compound, space group, system, theory, result
SiGe4C, #156, [1-100] axis strained uniaxially by +0.75%, r2SCAN, mean transverse strain -0.167 %
enargite-type Cu3PS4, -, +0.8% isotropic strain within the (001) plane, B3PW91, computed smallest direct gap 2.639 eV
CoPdZn10, #12, -, r2SCAN, density of states within about 0.4 eV of the Fermi level 0.319 states/eV per atom
Br2ICl, #12, -, TPSSh, computed band gap 2.07 eV
RbMgTeI, #156, -, DD-r²SCANH, computed smallest direct gap 4.241 eV
Al4AsSb3, #115, [100] axis strained uniaxially by +2%, r2SCAN, lowest optical phonon at the zone centre (negative if imaginary) 63.90 cm⁻¹; mean lattice thermal conductivity at 300 K 39.34 W/(m K); lattice thermal conductivity across the c axis at 300 K 43.32 W/(m K); lattice thermal conductivity along the c axis at 300 K 31.37 W/(m K); mean lattice thermal conductivity at 300 K with a single isotope of each element 40.77 W/(m K)
BaLa2ZnSe5, #140, -, r2SCAN, density 5.881 g/cm³; mean distance to the nearest neighbour 2.734 Å; lattice constant a 8.313 Å; lattice constant c 14.31 Å; mean distance from the Se site to its first shell of neighbours 2.763 Å
Y2TeSe, R3m, -1.5% uniaxial strain along [11-20], PET-OMat-S (machine-learned potential), "energy relative to the unstrained cell 1.136 meV/atom; uniaxial stress, positive in tension -0.894 GPa"